DFT results

Formula & Symmetry & Case & Theory & Remark & Result \\
\hline
ZrO2 & P42/nmc & Ir on Zr's site & HSE06 & - & shortest Ir–O bond length, q = +7 1.79 Å; off-center displacement of Ir (charge state +7) 0.05 Å; shortest Ir–O bond length, q = +6 1.80 Å; off-center displacement of Ir (charge state +6) 0.07 Å; shortest Ir–O bond length, q = +2 1.88 Å; off-center displacement of Ir (charge state +2) 0.43 Å \\
gaseous TiCp(OMe)2⁻ & - & singlet, anion of: (cyclopentadienyl)dimethoxotitanium & PBE0-D3(BJ)//ωB97X-D3(BJ) & a ground state's spin is unsure; more diffuse functions might bind the anion more; the ion is at best metastable & Eel(S = 1) − Eel(S = 0) -0.11 eV \\
Al(CH3)2Cl adsorbed on Al/Ir-terminated IrAl(110) & - & - & detailed balance with unit sticking on r2SCAN+rVV10//rev-vdW-DF2 & the same calculation in rev-vdW-DF2 missed its lab check on binding energies & base-10 logarithm of the desorption rate constant in s⁻¹ at 200 °C -4.2; base-10 logarithm of the desorption rate constant in s⁻¹ at 300 °C -0.3; base-10 logarithm of the desorption rate constant in s⁻¹ at 400 °C 2.4 \\
[Y(HO₂)₂(H₂O)₅]⁺(aq) + HO₂⁻(aq) ⇌ [Y(HO₂)₃(H₂O)₃](aq) + 2 H₂O & - & ligand, in any protonation state: peroxide & LC-ωPBE-D3(BJ)/SMD//B3LYP-D4 with no outer waters & the same calculation in ωB97M-V/SMD missed its lab check; the method's mean absolute error on like measurements is 8.8 log units & decadic logarithm of the complexation constant at 25 °C 12.7 \\